Calculated properties

compound  space group  system  functional  remark  result
NaVO$_2$F$_2$  P2$_1$, no. 4  -  DD-RSH-CAM  -  calculated widest gap near the Fermi level 6.554 eV; calculated gap between filled and empty levels 6.554 eV
aluminum selenide Al$_2$Se$_3$  Imm2, no. 44  (110)-oriented surface, d$_{slab}$ = 7.3 Å  TASK  -  ionization energy 6.66 eV
potassium bismuth selenide KBiSe$_2$  R3m, no. 160  -  GGA-PBEsol  without LO-TO splitting  highest zone-center phonon 160 cm⁻¹
copper germanide Cu$_3$Ge  P6$_3$/mmc, no. 194  (10$\bar{1}$0)-oriented surface, d$_{slab}$ = 13.6 Å  vdW-DF2  doubtful: it includes the strain energy of another functional's geometry  surface energy 0.31 J/m²
Rb$_5$ClI$_4$(001) surface  Immm, no. 71  d$_{slab}$ = 12.7 Å  HSE  -  calculated smallest direct gap 4.156 eV
francium silver tin chloride FrAgSnCl$_6$  P312, no. 149  -  r²SCAN  -  elastic constant C44 5.67 GPa; Poisson's ratio (Hill average) 0.371; longitudinal speed of sound in a polycrystal 2.380 km/s; transverse speed of sound in a polycrystal 1.077 km/s; elastic Debye temperature 110.0 K
calcium bismuth arsenide Ca$_2$BiAs  P4/mmm, no. 123  -  GGA-PBEsol  -  formation energy -0.88 eV per atom
Sc$_3$RhGaAl$_2$Sn$_2$  -  (010)-oriented slab, thickness ≈ 12 Å, indexed as {10-10} in the underlying hexagonal cell, Hf substituted for the outermost Sc  HSE  -  calculated band gap 0.00 eV